Calculated properties

Calculations on rhombohedral Y2Sc2InN5 in R3m with r2SCAN yield a volume per atom of 13.0 A^3/atom. With MACE-MPA-0 (machine-learned potential), we obtain for rhombohedral PbMn4SeTe4 in R3m a volume per atom of 33.7 A^3/atom.